DFT results

ordered Hf0.5Zr0.5O2 [I-4m2, no. 119], at a pressure of 2.5 GPa by PET-OMat-S (machine-learned potential) => volume 14.2 Å³ per atom
In2Zr [Fddd, no. 70] by DFT (PBEsol) => volume 22.4 Å³ per atom